Computed values

| Formula | Space group | Case | Method | Remark | Result |
|---|---|---|---|---|---|
| alpha-Al2O3 | R-3c | N on O's site next to a vacancy of Al | PBE0 | N_O–v_Al can rearrange into a lower defect | (-1/0) charge transition level above the VBM 2.90 eV; (-3/-1) charge transition level above the VBM 3.41 eV |
| GaN | - | Be_Ga–P_N center | r2SCAN meta-GGA | Be_Ga–P_N(+5) can rearrange into a lower defect; Be_Ga–P_N(+5) has rearranged away from the named sites; Be_Ga–P_N(+5) may not be converged; Be_Ga–P_N can rearrange into a lower defect | (+1/+5) charge transition level above the VBM -0.24 eV |
| Cu2InAlS4 | I-42m | Al vacancy | HSE06 hybrid DFT | - | (-2/-1) charge transition level above the VBM 0.90 eV; (-2/-1) charge transition level below the CBM 0.86 eV; (-3/-2) charge transition level above the VBM 1.35 eV; (-3/-2) charge transition level below the CBM 0.41 eV |
| RuP | Pnma | - | r2SCAN meta-GGA | - | net magnetic moment μ 0.00 μB per atom |
| Bi3Ba6O2(103) | I4/mmm | terminated by Bi over 2 Ba | r2SCAN+rVV10 | - | E_vac − EF 3.47 eV |
| AlNaGe(001) | P4/nmm | terminated by Na over Ge | r2SCAN meta-GGA | - | E_vac − EF 2.07 eV |
| ordered Hf0.5Zr0.5O2 | Pc | Sr_Hf–Y_Hf center, atomically ordered alloy | r2SCAN meta-GGA | - | (-1/0) charge transition level above the VBM 0.21 eV; (-3/-1) charge transition level above the VBM 0.64 eV |
| Ni2VTe3 | P21/m | - | r2SCAN+rVV10 | - | layer exfoliation energy 23.1 meV/Å²; E_exfoliation 75 meV/atom; density of states D(EF) of the free-standing layer 0.34 per eV per atom; work function W of the 2D sheet 4.79 eV; single-layer thickness (outermost atoms, center to center) 3.76 Å |